Computed values

Y₆Sb₅Te [No. 12] was studied in DFT (r2SCAN), where its shear modulus equals 41 GPa and its Young's modulus (Y) equals 102 GPa. Fe₂CoAl [No. 71] was studied in DFT (r2SCAN), where its magnetic moment per atom equals 1.61 μB/atom. Within r2SCAN+rVV10, Ca₄Sb₂Te [No. 122] is found to have a magnetic moment per atom of 0.00 μB/atom. Within r2SCANh, K₂Mg₃H₈ [No. 65] is found to have a magnetic moment per atom of 0.00 μB/atom. Within r2SCAN+DMFT at 600 K with a fixed double counting, paramagnetic, Cu₂MnGeTe₄ [No. 121] is found to have a DMFT gap in the paramagnetic phase of 0.0 eV, a maximum instantaneous local moment along a single axis (DMFT) of 4.51 μB and a max. long-lived local moment mz (DMFT, PM phase) of 4.46 μB. Co3Zn2Ge2 [R-3m] was studied in DFT (r2SCAN) (remark: the magnetic order is undecided), where its magnetic moment per atom equals 0.08 μB/atom. Within DFT (r2SCAN), SrCuBi [No. 194] is found to have a computed band gap of 0.00 eV. Within DFT (r2SCAN), filled skutterudite LaFe4As12 [Im-3] is found to have a bulk modulus B of 123 GPa. The (101) surface of Hf5Co [Cmcm] (no spin) was studied in DFT (r2SCAN), where its E_vac − EF equals 3.78 eV. Within DFT (r2SCAN), Th₂NiC [No. 63] is found to have a magnetic moment per atom of 0.00 μB/atom. Within r2SCAN+U+rVV10, Cu₆MoO₈ [No. 148] is found to have a magnetic moment per atom of 0.00 μB/atom. CaIrF₆ [No. 148] was studied in r2SCAN+rVV10, where its V/N equals 14.1 Å^3/atom. Ca₃ZnO [No. 221] was studied in DFT (r2SCAN), where its bulk modulus B equals 51 GPa. Li₂CN₂ (lithium cyanamide) [No. 139] was studied in DFT (r2SCAN), where its crystal density equals 1.53 g/cm³, its decomposition energy ΔEd (compound minus competing phases) equals -367 meV per atom and its cohesive energy Ec equals 4.83 eV/atom. In experiments on it, the density is 1.51 g/cm³ (tetragonal). Within DFT (r2SCAN), LiVMoO₆ [No. 8] is found to have a V/N of 11.6 Å^3/atom. Mn3Pd5 [Cmmm] was studied in DFT (r2SCAN), where its bulk modulus B equals 150 GPa.